orthorhombic Rb2SeOF4 (space group No. 63) | DFT (r2SCAN) | EFG Vzz (F) 11.6 ×10²¹ V/m² | quadrupole asymmetry parameter for fluorine 0.19
K3NiCl6 (space group P4/mnc) | r²SCAN+U+rVV10 | EFG Vzz (Ni) -1.76 ×10²¹ V/m² | quadrupole asymmetry parameter for nickel 0.00 | absolute value of the nuclear quadrupole coupling constant of nickel 6.88 MHz | highest ν_NQR(Ni) 3.44 MHz